Q: What does r2SCAN+SOC give for Ag at the Mg position (site 1 of 3) in Mg3K2SiP4 (C2) (1 in 9)?
A: The substitution energy E_sub is 2.33 eV.

Q: What does r2SCAN+D3(BJ)-ATM give for CuHf2Ge (P2_1/m)?
A: The volume is 17.5 Å³/atom.